crystal, theory, remark, energy of a surface-bond-breaking form relative to the ground-state intact form [eV]
"a 6-atom Rh cluster on TiN(111), with a full layer of O in the places of the next N, and H on one O in three", r2SCAN+rVV10, "an idealized termination; this method missed its lab check; reactions weren't searched for, so a lower one may exist", -1.48